Computed values

Crystal & Symmetry & Case & Theory & Result & measured \\
\hline
SrSnBr4 & P4/nmm & at 4 GPa & r2SCAN+rVV10 & a 5.407 Å; lattice parameter c 11.20 Å; mass density 5.334 g/cc; nearest-neighbor distance averaged over all atoms 2.901 Å; minimum first-shell coordination distance d$_{min}$ of Br 2.700 Å; maximum first-shell Br–neighbour separation r$_{max}$ 3.386 Å & - \\
Tb$_2$Cr$_{17}$B$_2$ & #12 & - & GGA-PBE & a 9.881 Å; b 8.451 Å; lattice parameter c 6.623 Å; angle β between the conventional lattice vectors a and c 97.40 ° & - \\
SnGe$_2$Se$_3$ & #164 & - & GGA-PBEsol & a 4.019 Å; lattice parameter c 9.886 Å; mass density 6.015 g/cc; nearest-neighbor distance averaged over all atoms 2.823 Å; minimum first-shell coordination distance d$_{min}$ of Sn 2.946 Å; maximum first-shell Sn–neighbour separation r$_{max}$ 2.946 Å & - \\
Mn$_{20}$Ni$_3$C$_6$ & #160 & - & GGA-PBE & a 7.336 Å; lattice parameter c 18.06 Å & - \\
VNbCB & #160 & - & GGA-PBE & a 3.110 Å; lattice parameter c 15.19 Å; mass density 6.525 g/cc; nearest-neighbor distance averaged over all atoms 2.163 Å; minimum first-shell coordination distance d$_{min}$ of C 2.134 Å; maximum first-shell C–neighbour separation r$_{max}$ 2.216 Å & - \\
MoTiBa$_{2}$O$_{6}$ & Fm$\bar{3}$m, #225 & - & GGA-PBE & a 8.097 Å; mass density 6.437 g/cc; nearest-neighbor distance averaged over all atoms 2.187 Å & - \\
tetragonal lead titanium oxide & #99 & - & r²SCAN & a 3.842 Å; mass density 7.601 g/cc; nearest-neighbor distance averaged over all atoms 1.982 Å & a = 3.905 Å (tetragonal perovskite, 293 K), density = 7.9 g/cm³ (single crystal) \\
In$_2$Ga$_3$N$_5$ & #160 & (0001) in-plane biaxial strain of -1% & GGA-PBEsol & a 3.280 Å; lattice parameter c 41.19 Å; mass density 6.606 g/cc; nearest-neighbor distance averaged over all atoms 1.986 Å; minimum first-shell coordination distance d$_{min}$ of In 2.088 Å; maximum first-shell In–neighbour separation r$_{max}$ 2.165 Å & - \\